| Formula | Symmetry | Case | Functional | Remark | Result |
|---|---|---|---|---|---|
| tantalum selenide (TaSe3) | No. 11 | Y_{Ta} center (site 2 of 2), 1/8 substitution | rVV10 | - | DOS near EF (about ±0.4 eV) 0.235 states/eV per atom |
| hafnium silicide (HfSi) | - | slab cut parallel to the (001) plane, thickness ≈ 8 Å, Pt substituted for the outermost Hf | DFT-LDA | - | DOS near EF (about ±0.2 eV) 0.709 states/eV per atom |
| Sr3Ag2Fe2O5S2 | No. 139 | V_{Fe}^0 center, 28-atom cell, μi = μi(pure element) | DFT (PBEsol) | not the ground state | formation enthalpy 2.2 eV |
| InGa4Bi | P6/mmm | - | DFT (r2SCAN) | doubtful | DOS near EF (about ±0.2 eV) 0.335 states/eV per atom |
| Fr-Pb-Bi compound FrPbBi | No. 44 | (010) surface, d_slab = 10.8 Å | HSE12 | - | VBM depth below vacuum 3.6 eV |
| BeNaAgSnSe4 | I-4 | - | PET-OMAD-S (machine-learned potential) | - | V/N 25 Å³ per atom |
| AcLaTl2TeSe3 | Pm | - | SevenNet-l3i5 (machine-learned potential) | - | formation energy -1.4 eV/atom |
| Na2LiPSe4 | I-4 | - | hybrid DFT (HSE06) | - | theoretical minimum direct band gap 2.423 eV |
| GeSi2 | No. 194 | Ge_{i}^0 center, 36-atom host supercell, Si-rich regime | DFT (r2SCAN) | - | formation enthalpy 3.4 eV |
| titanium aluminum carbide (Ti4AlC3) | No. 194 | Hf_{Ti} center (3-fold site), with 12.5% hafnium | DFT-LDA | - | DOS near EF (about ±0.4 eV) 0.288 states/eV per atom |
| Ag2GeTe3 | No. 9 | Ga_{Ge} center, 1/6 substitution | hybrid DFT (HSE06) | doubtful: it includes the strain energy of another functional's geometry | ΔE_sub -0.6 eV |
| GaAl3B2P6 | No. 5 | Te_{P} center (next to 2 Al and 2 B), 1/18 substitution | TASK | - | theoretical maximum gap around the Fermi energy 1.242 eV; theoretical energy of the lowest unoccupied state relative to the highest occupied state 0.000 eV |
| PdNi3GeSi3 | No. 146 | Ag_{Pd} center, 1/4 substitution | DFT (r2SCAN) | - | lattice parameter along the a axis 6.459 angstrom; cell length c 8.308 angstrom; avg. dopant–NN distance (13 neighbors) 2.717 angstrom; relative change in volume per atom 1.356 % |
| indium gallium aluminum antimonide (InGa5AlSb7) | No. 8 | V_{Ga}^0 center (site 5 of 5), 28 atoms per supercell | hybrid DFT (HSE06) | - | theoretical maximum gap around the Fermi energy 0.273 eV; theoretical energy of the lowest unoccupied state relative to the highest occupied state 0.000 eV |
| Ti-W compound Ti3W | No. 63 | (001) surface, d_slab = 8.8 Å | DFT (PBEsol) | - | theoretical band gap Eg 0.0 eV |
| thallium cadmium bismuth antimonide (Tl6Cd2BiSb) | No. 6 | - | hybrid DFT (HSE06) | doubtful: the cell and its end members may not have kept one structure | formation energy referenced to the P21/m phases of Tl3CdBi and Tl3CdSb 0.124 meV atom⁻¹ |
| Cr5BSi3 | No. 193 | Nb_{Cr} center (8-fold site), 1/20 substitution | DFT (PBEsol) | doubtful | total spin magnetic moment of the cell 6.892 μ_B |
| gold gallium selenide (AuGaSe2) | No. 33 | (100) surface, d_slab = 10.1 Å | PET-OMAD-S+D3(BJ) (machine-learned potential) | - | E_surf 0.5 J/m2 |
| calcium yttrium hafnium arsenide (CaY2HfAs4) | No. 10 | V_{Y}^0 center (site 1 of 2), 32 atoms per supercell | DFT (PBEsol) | - | DOS near EF (about ±0.4 eV) 0.311 states/eV per atom |
| zirconium tin selenide (Zr2Sn3Se10) | No. 12 | - | PET-OMat-S+D3(BJ) (machine-learned potential) | - | modulus of rigidity (Hill average) 19.12 GPa; Hill Young's modulus EH 48.58 GPa; Hill-averaged Poisson ratio 0.271 |
| Y-Co-Ag compound Y4CoAg | No. 15 | (100) surface, d_slab = 8.1 Å | PBEsol+DMFT | - | largest lasting magnetic moment of any d shell in the paramagnetic regime 0.065 μ_B; max. d-shell μ_inst 1.378 μ_B; quasi-particle mass in units of the bare band mass 1.031 |
| Ca-Mg-Ga-Al compound Ca2MgGa3Al4 | No. 115 | V_{Ca}^0 center, 30 atoms per supercell | DFT (r2SCAN) | - | mean outward relaxation of the nearest neighbours around the defect -0.020 angstrom; displacement d_max of the most displaced host atom 0.078 angstrom |
| InNiF6 | R-3 | Cd substituting for In, 1 in 4 | DFT (r2SCAN) | - | avg. dopant–NN distance (6 neighbors) 2.211 angstrom |
| InGaS2 | I4/mcm | Hg substituting for Ga, 1 in 8 | PET-OMat-S (machine-learned potential) | - | ΔE_sub 1.9 eV |
| Cd8SSeTe6 | Cm | neutral Cd vacancy (site 2 of 8), 32-atom cell | DFT (PBEsol) | - | theoretical maximum gap around the Fermi energy 0.767 eV; theoretical energy of the lowest unoccupied state relative to the highest occupied state 0.000 eV |
| Sr-Pt-Bi compound Sr6PtBi2 | No. 189 | - | r2SCAN+D3(BJ)-ATM | - | DOS near EF (about ±0.4 eV) 0.555 states/eV per atom |
| CsAgPSe3 | No. 14 | Li_{i}^0 center, 24-atom cell, μi = μi(pure element) | rev-vdW-DF2 | doubtful: it includes the strain energy of another functional's geometry | formation enthalpy -0.6 eV |
| Y8O5N | No. 21 | - | DFT (r2SCAN) | - | formation energy -2.5 eV/atom |
| Pb2CdSeTe2 | No. 156 | Cd_{Te}^0 center (next to 6 Pb), 24-atom cell, μi = μi(pure element) | hybrid DFT (HSE06) | doubtful: it includes the strain energy of another functional's geometry | formation enthalpy 2.4 eV |
| Ti-Al compound Ti3Al7 | No. 2 | Al_{Ti}^0 center (next to 10 Al and 2 Ti), 30-atom host supercell, Al-rich regime | DFT (r2SCAN) | - | formation enthalpy 0.0 eV |
| rubidium chromium selenide (RbCrSe2) | No. 160 | (11-20) surface, d_slab = 5.7 Å | BLYP | doubtful: it includes the strain energy of another functional's geometry | E_surf 0.3 J/m2 |
| Ni3Ge | P63/mmc | - | DFT (PBEsol) | - | DOS near EF (about ±0.4 eV) 0.855 states/eV per atom |